Computed values

rhombohedral Co$_2$ReCrO$_6$ [R3]; DFT (r2SCAN); magnetic moment per atom: 0.1 μB per atom
monoclinic CoPt$_2$RuSi$_4$ [Pm], at a pressure of 3 GPa; DFT-PBEsol; magnetic moment per atom: 0.0 μB per atom
orthorhombic Ru$_3$Co [Pmm2]; LAK; magnetic moment per atom: 0.4 μB per atom
cubic CsMn$_2$F$_6$ [Fd$\bar{3}$m]; PBE+U; magnetic moment per atom: 1.0 μB per atom
monoclinic manganese thiophosphate [C2/m]; DFT-PBE (remark: not the ground state); magnetic moment per atom: 1.0 μB per atom
orthorhombic Fe$_2$CoMnNi$_4$ [Pmmm]; PW91; magnetic moment per atom: 1.6 μB per atom
orthorhombic VAsH [Cmmm]; DFT-PBEsol (remark: not the ground state); magnetic moment per atom: 0.0 μB per atom
monoclinic CoCu$_2$Ag [P2/m]; DFT-PBEsol; magnetic moment per atom: 0.4 μB per atom
alpha-manganese(II) telluride [P6$_3$/mmc], (0001) plane strained biaxially by +2.4%, remaining dimensions unchanged; SCAN; magnetic moment per atom: 0.0 μB per atom
orthorhombic MnFeCoNi [Cmmm], at a pressure of 1.5 GPa; DFT (LDA) (remark: doubtful); magnetic moment per atom: 0.5 μB per atom [measured: MnFeCoNi (fcc, Fm-3m) at ambient pressure: saturation moment per atom 0.19 μB (as-cast, not at 0 K)]
HfCrCN [R3m], on the lattice of HfWCN; vdW-DF-cx; magnetic moment per atom: 0.6 μB per atom
tetragonal PtCo$_2$Si$_3$ [P4/mmm]; DFT-PBE; magnetic moment per atom: 0.1 μB per atom
cubic trichromium silicide [Fm$\bar{3}$m], +3% isotropic strain within the (110) plane; MS2 (remark: doubtful); magnetic moment per atom: 0.5 μB per atom
Y3TiO6 [P-62m], +2% biaxial strain in the (0001) plane; DFT-PBEsol; magnetic moment per atom: 0.1 μB per atom
monoclinic Zr$_4$Cr$_3$N$_7$ [C2/m]; HSE03; magnetic moment per atom: 0.6 μB per atom
orthorhombic Na$_2$CoGeO$_4$ [Pmn2$_1$]; DFT-PBEsol; magnetic moment per atom: 0.4 μB per atom
rhombohedral PdNi [R$\bar{3}$m]; DFT (r2SCAN); magnetic moment per atom: 0.6 μB per atom
hexagonal ReV<sub>3</sub>S<sub>8</sub> [P-6m2], 1.5 GPa; RPBE; magnetic moment per atom: 0.2 μB per atom
hexagonal PdCo$_5$ [P$\bar{6}$m2], (11$\bar{2}$0) plane strained biaxially by +2.4%, remaining dimensions unchanged; DFT (LDA); magnetic moment per atom: 1.4 μB per atom
L10 MnGa; DFT (r2SCAN); magnetic moment per atom: 1.4 μB per atom
NiSnO$_2$Cl$_2$, sheet, +1.5% uniaxial strain along the shortest lattice vector, other dimensions fixed; DFT-PBE (remark: doubtful: the k-mesh, or the interpolation on it, may be too coarse); magnetic moment per atom: 0.3 μB per atom
trigonal CoCuSnBi [P3m1], at the lattice parameters of AuCuSnBi; WC; magnetic moment per atom: 0.0 μB per atom
monoclinic CoNi$_3$Ag$_2$Sn$_2$ [Pm]; DFT-PBEsol; magnetic moment per atom: 0.2 μB per atom
YNi5 [P6/mmm]; DFT (LDA); magnetic moment per atom: 0.0 μB per atom
cubic Ni$_2$CuAg [F$\bar{4}$3m], at the lattice parameters of Ni$_2$CuSn; DFT-PBEsol; magnetic moment per atom: 0.1 μB per atom
hexagonal ErP$_2$ [P6/mmm]; DFT-PBEsol; magnetic moment per atom: 0.8 μB per atom
trigonal CoNiIn [P3m1], +2% isotropic strain within the (0001) plane; DFT-PBEsol; magnetic moment per atom: 0.4 μB per atom
cubic Mn$_3$Co$_{20}$P$_6$ [Fm$\bar{3}$m]; DFT-PBE; magnetic moment per atom: 1.0 μB per atom
tetragonal MnFe$_2$Al [I4/mmm], at a pressure of 6 GPa; DFT-PBEsol; magnetic moment per atom: 0.0 μB per atom [measured: MnFe2Al (L21) at ambient pressure: saturation moment per atom 0.395 μB (spontaneous magnetisation at 4.2 or 5 K)]
orthorhombic VMn$_3$O$_8$ [Pmmm], +1% isotropic strain within the (010) plane; DFT (LDA); magnetic moment per atom: 0.3 μB per atom
semi-Heusler copper manganese antimonide, at the lattice parameters of MnPtSb; WC+SOC; magnetic moment per atom: 1.5 μB per atom
monoclinic Mn$_2$Cu$_3$ [C2/m], +2% isotropic strain within the (001) plane; DFT (LDA); magnetic moment per atom: 1.3 μB per atom